When orthorhombic In2Se3 (Imm2) is calculated with r2SCAN+rVV10, the average vibrational frequency of the indium atoms is 123 cm^-1 and the average vibrational frequency of the selenium atoms is 140 cm^-1.